{"compound": "gallium zinc oxide (amorphous, 1 Ga per 2 Zn)", "system": "O atom (neighbours Ga at 1.89 Å (which has 3 O), Zn at 1.91 Å (4 O), Zn at 2.01 Å (4 O); 3.41 Å from the defect) at an O vacancy holding one H (charge -1; as H on metal; the missing O was bonded to 1 Ga and 3 Zn; nearest metals Ga at 1.7 Å, Zn at 1.9 Å, Zn at 2.1 Å, Zn at 2.3 Å and Ga at 3.5 Å)", "method": "r2SCAN", "remark": "such values missed their lab check; a learned potential made the glass; metals trap two of the electrons, and in HSE06 such forms are almost never as stable as charge +1", "¹⁷O quadrupole coupling C_Q (eQV_zz/h) [MHz]": 4.36, "quadrupole asymmetry parameter η": 0.75}